Calculated properties

Compound; Space group; Functional; Result
tetragonal Cl2Cs2F4Rh; I4/mmm; r2SCAN; "minimum Rh–F interatomic distance 1.91 Å; minimum Rh–Cl interatomic distance 2.34 Å; minimum Cs–F interatomic distance 3.31 Å"
cubic Ca3Pd6Sn2; Im-3m; r2SCAN; "minimum Pd–Sn interatomic distance 2.67 Å; minimum Ca–Pd interatomic distance 3.01 Å"
cubic AlRh2Zn; Fm-3m; r2SCAN; "minimum Rh–Al interatomic distance 2.58 Å; minimum Rh–Zn interatomic distance 2.58 Å"
tetragonal Ag9In2Zn; P4/mmm; r2SCAN; "nearest-neighbour Ag–Ag distance 2.83 Å; minimum Ag–Zn interatomic distance 2.83 Å; minimum Ag–In interatomic distance 2.95 Å"
tetragonal AgGeRhSr; P4/nmm; r2SCAN; "minimum Rh–Ge interatomic distance 2.43 Å; nearest-neighbour Ag–Ag distance 2.89 Å; minimum Sr–Ge interatomic distance 3.24 Å"
Sc3CrAl3Si2; P-62m; r2SCAN; "minimum Al–Si interatomic distance 2.55 Å; minimum Cr–Al interatomic distance 2.61 Å; minimum Sc–Cr interatomic distance 2.80 Å"
cubic GaIr7; Fm-3m; r2SCAN; "minimum Ir–Ga interatomic distance 2.72 Å; nearest-neighbour Ir–Ir distance 2.72 Å"
trigonal aluminum monotelluride; P-3m1; r²SCAN+rVV10; "nearest-neighbour Al–Al distance 2.55 Å; minimum Al–Te interatomic distance 2.68 Å"